Crystal, Space group, lab value, Functional, Shear modulus [GPa], Young's modulus [GPa]
wurtzite CdS, -, "shear modulus 15 GPa (hexagonal, 293 K, polycrystal average from single-crystal data), Young's modulus 45 GPa", DFT (r2SCAN), 17, 47
ReFe15Pt40 intermetallic, No. 1, -, DFT (r2SCAN), 70, 190
CrV2O5, C2/c, -, DFT (r2SCAN), 91, 239
potassium rhodium arsenide (KRh2As2), No. 139, -, DFT (r2SCAN), 32, 80